First-principles data

With r2SCAN, we obtain for a Si dangling bond (backed by two Si and one O) with added H near the interface of La-doped HfO2/SiO2 on Si(001) (0.4 Å into the Si from interface 4, the lower (001) face of Si against SiO2) (remark: one site in one model; a lower structure may be missing; the same calculation in HSE06 missed its lab check) a binding energy (positive if bound) relative to interstitial H 6.5 Å into the Si (Fermi level at the VBM of Si) of 2.35 eV, a binding energy (positive if bound) relative to interstitial H 6.5 Å into the Si (Fermi level at mid-gap of Si) of 2.73 eV and a binding energy (positive if bound) relative to interstitial H 6.5 Å into the Si (Fermi level at the CBM of Si) of 2.68 eV.